Calculated properties

| Formula | Symmetry | Theory | Result |
|---|---|---|---|
| orthorhombic Sc2Pt | Pnma, No. 62 | PBEsol+SOC | plasma energy 1.8 eV; root mean square Fermi speed 0.15 ×10⁶ m/s; states of both spins at Fermi level 1.15 per eV per atom; electron phonon coupling lambda 0.50; transport electron phonon coupling 0.50; phonon energy below which half of the transport coupling lies 12 meV |
| YPt5Sb | P4/mmm | PBEsol+SOC | plasma energy (a) 2.0 eV; plasma energy (c) 2.7 eV |
| orthorhombic HoPtSi | Pnma, No. 62 | r²SCAN | plasma energy (a) 3.5 eV; plasma energy (b) 5.1 eV; plasma energy (c) 3.9 eV |
| cubic palladium diselenide | - | r²SCAN | plasma energy 3.5 eV; root mean square Fermi speed 0.39 ×10⁶ m/s; states of both spins at Fermi level 0.62 per eV per atom; electron phonon coupling lambda 0.84; transport electron phonon coupling 0.82; phonon energy below which half of the transport coupling lies 12 meV |
| LaRu2Ge2 | I4/mmm | r²SCAN | plasma energy (a) 3.2 eV; plasma energy (c) 5.2 eV |
| monoclinic Y4AsPSe2 | P2/m, No. 10 | r²SCAN | plasma energy 4.5 eV; root mean square Fermi speed 0.73 ×10⁶ m/s; states of both spins at Fermi level 0.35 per eV per atom; electron phonon coupling lambda 0.30; transport electron phonon coupling 0.36; phonon energy below which half of the transport coupling lies 18 meV |
| NdNiP | P63/mmc | r²SCAN | plasma energy 3.1 eV; root mean square Fermi speed 0.32 ×10⁶ m/s; states of both spins at Fermi level 0.69 per eV per atom; electron phonon coupling lambda 0.42; transport electron phonon coupling 0.45; phonon energy below which half of the transport coupling lies 16 meV |
| Nd2Ni7P4 | Pmn21 | GGA-PBEsol | plasma energy 2.0 eV; root mean square Fermi speed 0.18 ×10⁶ m/s; coupling weighted logarithmic mean phonon energy 20 meV; coupling weighted root mean square phonon energy 25 meV; lambda times mean square phonon energy 200 meV²; phonon energy below which half of lambda lies 19 meV |
| orthorhombic Rb2Au3 | Immm, No. 71 | r²SCAN | plasma energy 4.0 eV; root mean square Fermi speed 0.97 ×10⁶ m/s; coupling weighted logarithmic mean phonon energy 6.1 meV; coupling weighted root mean square phonon energy 7.2 meV; lambda times mean square phonon energy 14 meV²; phonon energy below which half of lambda lies 6.3 meV |
| NiAs-type PtSb | P63/mmc | PBEsol+SOC | plasma energy 6.1 eV; root mean square Fermi speed 0.78 ×10⁶ m/s; coupling weighted logarithmic mean phonon energy 8.2 meV; coupling weighted root mean square phonon energy 10 meV; lambda times mean square phonon energy 66 meV²; phonon energy below which half of lambda lies 7.1 meV |
| hexagonal Ca3PtAl3Ge2 | P-62m, No. 189 | r²SCAN | plasma energy 3.3 eV; root mean square Fermi speed 0.54 ×10⁶ m/s; coupling weighted logarithmic mean phonon energy 21 meV; coupling weighted root mean square phonon energy 24 meV; lambda times mean square phonon energy 170 meV²; phonon energy below which half of lambda lies 23 meV |
| trigonal tungsten semicarbide | P-31m, No. 162 | PBEsol+SOC | plasma energy 4.5 eV; root mean square Fermi speed 0.41 ×10⁶ m/s; coupling weighted logarithmic mean phonon energy 17 meV; coupling weighted root mean square phonon energy 32 meV; lambda times mean square phonon energy 940 meV²; phonon energy below which half of lambda lies 15 meV |